Computed values

YCu3Te3 (R-3) | DFT (r2SCAN) | energy of formation: -0.61 eV per atom
Zr2IrZn (P21/m) | DFT (r2SCAN) | absorption of a small sphere in water (400 to 700 nm): 14 μm²/μm³ | absorption of a small sphere in water (700 to 1350 nm): 4.7 μm²/μm³
Ca2PtZn (P21/m) | DFT (r2SCAN) | width of hyperbolic range: 0.00 eV | mean interband ε2 from 800 to 2500 nm: 25
C8H4N2 (P21/c) | r2SCAN+rVV10 | distance to the next valence band: 0.00 eV
La3Pd2Ga9 (Immm) | DFT (r2SCAN) | electrons per atom (filled shells, La 5d): 2.2 | band centre from the Fermi level (filled shells, La 5d): -2.71 eV | electrons per atom (filled shells, La 4f): 0.2 | band centre from the Fermi level (filled shells, La 4f): -1.91 eV | electrons per atom (filled shells, Pd 4d): 9.2 | band centre from the Fermi level (filled shells, Pd 4d): -3.40 eV
BaNiCr2O8 (R-3) | r2SCAN+U | electron mass (in the ab plane): 9.7 m_e | electron mass (along c): 7.5 m_e
Li4BeO3 (Cc) | DFT (r2SCAN) | electron mass (at 3° from c): 0.51 m_e | electron mass (along b): 0.75 m_e | electron mass (at 3° from the normal to the bc plane): 0.79 m_e
Y2Pd3Ga4Al (P-4m2) | DFT (r2SCAN) | permittivity at 633 nm (ε1): -9.0 | permittivity at 633 nm (ε2): 13
PbGa2Cl6 (C2/c) | r2SCAN+rVV10 | mean Bader basin volume (Pb): 25.7 Å³ | mean Bader basin volume (Ga): 15.4 Å³ | mean Bader basin volume (Cl): 32.8 Å³
Mg2RuGa3 (Cmcm) | DFT (r2SCAN) | nearest neighbours (Ru–Ga): 2.52 Å | nearest neighbours (Mg–Ga): 2.93 Å
Y2Zn2Al3 (Cmcm) | DFT (r2SCAN) | interband ε2 (0.5 eV): 35 | interband ε2 (0.75 eV): 39 | interband ε2 (1 eV): 38 | interband ε2 (1.25 eV): 23 | interband ε2 (1.5 eV): 20 | interband ε2 (2 eV): 29
C10H11Br2CuNO5S (P-1) | r2SCAN+rVV10 | field gradient Vzz (N): -3.66 ×10²¹ V/m² | field gradient's asymmetry (N): 0.78 | quadrupole coupling size (N): 1.81 MHz | highest NQR line (N): 1.71 MHz | field gradient Vzz (Cu): -9.32 ×10²¹ V/m² | field gradient's asymmetry (Cu): 0.31
Sc2ZrAlN (P4/mmm) | DFT (r2SCAN) | unscreened plasma energy of free electrons: 3.76 eV | least unscreened plasma energy over polarisations: 3.51 eV | lowest plasmon: 8.51 eV | sunlight absorbed by an opaque piece: 51 % | daylight through a 10 nm film: 16 % | width of hyperbolic range: 0.00 eV
Bi4(P2S6)3 (P21/c) | r2SCAN+rVV10 | mean Bader charge (Bi): 1.43 e | mean Bader charge (P): 1.30 e | mean Bader charge (S): -0.75 e
CaLaAu2 (P21/m) | DFT (r2SCAN) | energy of formation: -0.88 eV per atom
Rb6GeBr8 (R-3) | r2SCAN+rVV10 | nearest neighbours (Ge–Br): 2.84 Å | nearest neighbours (Rb–Br): 3.39 Å